Simulation summary

Task: estimate the DFT (PBEsol) result for the band of the O-H stretch of OH bonded to Hf (the higher in wavenumber of 2 such; one mode per cell) at the reacting site before the step O-H* + O-Hf(OH)3* → (O)2Hf(OH)2* + H2O (earlier: HfCl4 binds at O-H and loses Cl as HCl, then H2O replaces the grafted group's Cl with OH, releasing HCl (three times)) on amorphous SiO$_2$ surface carrying 4.1 × 10¹⁴ OH/cm² (1.5 nm² supercell) (remark: not checked against measurements; one small patch, and a learned potential made the glass; rough, from few k-points).
Answer: infrared band strength per cell, summed over the two in-plane axes 37 km/mol

Q: What does DFT (PBEsol) give for the band of the antisymmetric deformation of CH3 bonded to O (mixed with the antisymmetric deformation of CH3 bonded to C; umbrella of CH3 bonded to O; 2 modes per cell) at the reacting site after the step Si-H* + Hf(MeCp)2Me(OMe) → Si-Hf(MeCp)2(OMe)* + CH4 on H-terminated Si(100)-(2×1) (one H per dimer atom) (1.2 nm² supercell) (remark: not checked against measurements; the product may have lower forms; rough, from few k-points)?
A: The infrared band strength per cell, summed over the two in-plane axes is 24 km/mol.

Q: What does DFT (PBEsol) give for the band of the C-N stretch of N bonded to C and Mo (mixed with the Mo-N stretch of N bonded to C and Mo; the higher in wavenumber of 2 such; one mode per cell) at the reacting site after the step N-H* + Mo(NtBu)2(NMe2)2 → N-Mo(NtBu)2(NMe2)* + HNMe2 on β-Si$_3$N$_4$(0001) with NH$_2$ and NH coverages of 6.0 and 6.0 nm⁻² (1.5 nm² supercell) (remark: not checked against measurements; the product may have lower forms; rough, from few k-points)?
A: The infrared band strength per cell, summed over the two in-plane axes is 180 km/mol.

Q: What does rev-vdW-DF2 give for the band of the umbrella of CH3 bonded to Al (one mode per cell) at the reacting site before the step O-AlMe(OiPr)* + H2O → O-Al(OH)(OiPr)* + CH4 (earlier: AlMe2(OiPr) monomer binds at O-H and loses Me as CH4) on amorphous InGaZnO4 with 6.9 OH per nm² (1.2 nm² cell) (remark: not checked against measurements; one small patch, and a learned potential made the glass)?
A: The IR band intensity per simulation cell (electric field along the surface normal) is 12 km/mol.